crystal, space group, case, method, remark, result
InAl2P3, No. 9, -, DFT (r2SCAN), -, enthalpy of formation -0.62 eV atom⁻¹
Pt31ZrS32, No. 44, -, DFT (r2SCAN), -, atomic volume 18.8 A^3/atom
Ga2Hf5N3, No. 166, dilute-limit C incorporation, DFT (r2SCAN), -, solution energy of C on the N site -1.95 eV; N-site substitutional solution enthalpy of C at solute saturation -0.14 eV; ΔV per C-for-N substitution 2.4 Å3
Sr2RuTaO6, No. 12, "neutral vacancy on the O sublattice, O-rich chemical potentials", DFT (r2SCAN), -, formation enthalpy 4.97 eV
CaMgSi2N4, I-4, -, DFT (r2SCAN), -, shear modulus 86 GPa; elastic modulus (E) 218 GPa
YAg3P2S8, No. 15, -, r2SCAN+rVV10, -, magnetic moment 0.00 μB per atom
ordered Hf0.25Zr0.75O2, No. 121, Sc at an interstitial site, "the study of a defect (r2SCAN, against HSE06's band edges)", -, "formation energy of the defect with the Fermi level at mid-gap, under growth conditions that favour it 0.14 eV; midgap interstitial formation energy E_form relative to the elemental phase -1.38 eV"
β-Ca3Al2N4, -, -, r2SCAN+rVV10, -, magnetic moment 0.00 μB per atom
LiGdO2, No. 62, -, "r2SCAN+U ΔSCF, scaled to measurement", -, est. first 4f-to-5d transition energy of Ce(III) in absorption 2.76 eV
scandium tellurate (Sc2TeO6), No. 136, (1 1 0) face, DFT (r2SCAN), -, E_vac − E_VBM 7.61 eV
ZrSnO3, No. 148, H at an interstitial site, the study of a defect in HSE06 (with r2SCAN+rVV10's lattice and size correction), -, "HSE06 defect acceptor level above the VBM 1.78 eV; min(ET − EV, EC − ET) for the deepest defect level in HSE06 1.21 eV; interstitial H donor level below the CBM (HSE06) 1.21 eV; HSE06 ΔE_form(H_i, q = +1) at the top of the valence band with the chemical potential taken from H2 gas -0.16 eV"
Th2Ir2Si(1 1 -1) slab, No. 15, slab: large, DFT (r2SCAN), -, r2SCAN-calculated carbon adsorption energy ΔE_C 1.44 eV; r2SCAN-calculated oxygen adsorption energy ΔE_O -2.99 eV; r²SCAN adsorption energy difference ΔE_C* − ΔE_O* 4.429 eV
ThSiS, No. 139, spin-paired calculation, DFT (r2SCAN), -, enthalpy of formation -1.50 eV atom⁻¹
RuSi2, Cmce, -, DFT (r2SCAN), -, elongation of the equilibrium crystal habit 1.056; Wulff shape flatness 1.04; percentage area of the main crystallographic form in the equilibrium habit 42 %; Wulff-averaged surface energy 1.72 J m⁻²; formation energy of a 5 nm nanoparticle -0.367 eV atom⁻¹; Wulff shape sphericity Ψ 0.90
Li2SrMg10(1 1 0) slab, No. 69, -, DFT (r2SCAN), -, surface energy per unit area 0.70 J m⁻²
Mn2TiSe6, No. 164, -, r2SCAN+rVV10, -, elongation of the equilibrium crystal habit 1; Wulff shape flatness 3.53; percentage area of the main crystallographic form in the equilibrium habit 60 %; Wulff-averaged surface energy 0.36 J m⁻²; formation energy of a 5 nm nanoparticle -0.807 eV atom⁻¹; Wulff shape sphericity Ψ 0.71
TaPt6Zn, P4/mmm, -, DFT (r2SCAN), -, shear modulus 97 GPa; elastic modulus (E) 258 GPa
Mg2CdSe3, Cc, (010) surface, "band alignment (HSE06, as a correction to r2SCAN+rVV10)", -, "lowest carrier injection barrier from GaAs calculated with the HSE06 hybrid functional -0.06 eV; Ev(GaAs) − Ev (HSE06, lowest-energy facet) 1.51 eV; electron injection barrier from GaAs at the most stable face (HSE06) -0.06 eV"
ScHf4N6, Cmcm, "(001) surface, sites: 1", "RPA, on RPBE's structures", -, RPA adsorption energy of CO -0.77 eV
Cu2HfGa, P63/mmc, (20-23) surface, DFT (r2SCAN), perhaps lowered by a distortion, surface energy per unit area 2.03 J m⁻²
niobium monoxide (NbO), No. 221, -, r2SCAN+rVV10, -, shear modulus 161 GPa; elastic modulus (E) 402 GPa
Hf3Ge2(2 2 1) slab, No. 127, -, DFT (r2SCAN), -, surface energy per unit area 1.92 J m⁻²
Hf15CdGe16, No. 8, -, DFT (r2SCAN), -, theoretical density 11.18 g/cm3; energy above the lowest-energy combination of other phases 66 meV atom⁻¹; cohesive energy Ec 5.54 eV atom⁻¹; DOS at EF 0.30 per eV per atom
Hf3ZrO(2 0 -1) slab, No. 8, -, r2SCAN+rVV10, -, surface energy per unit area 2.31 J m⁻²
Sc2AlHf2N3, No. 194, -, DFT (r2SCAN), -, shear modulus 137 GPa; elastic modulus (E) 329 GPa
barium yttrium tantalate (Ba2YTaO6), No. 87, -, DFT (r2SCAN), -, r2SCAN Ead(H2O) -1.10 eV
Sr7Cu16FeO24, No. 8, -, r2SCAN+U, the magnetic order is undecided, magnetic moment 0.08 μB per atom
MgBeO2(3 2 0) slab, No. 33, -, DFT (r2SCAN), -, surface energy per unit area 1.37 J m⁻²
La3Mg7In4, No. 71, -, r2SCAN+rVV10, -, theoretical density 4.73 g/cm3; energy above the lowest-energy combination of other phases 36 meV atom⁻¹; cohesive energy Ec 2.94 eV atom⁻¹; DOS at EF 0.40 per eV per atom
Ba24Cr7TeO48, Cm, -, hybrid DFT (HSE06), -, calculated E_gap 1.88 eV
ordered MgTe0.25Se0.75, No. 160, -, QSGW, -, calculated E_gap 3.92 eV
Y3Pd2Ag3, No. 63, spin-paired calculation, r2SCAN+rVV10, -, theoretical density 7.67 g/cm3; cohesive energy Ec 4.42 eV atom⁻¹; DOS at EF 0.684 per eV per atom